DFT results

Fe at the Cu Σ11 (113) symmetric tilt GB with [1-10] tilt axis (fcc), one solute atom per 0.85 nm² / RPBE (remark: the same calculation in r2SCAN missed its lab check) / segregation energy from a substitutional site in bulk Cu (negative if bound) (most stable site): 0.02 eV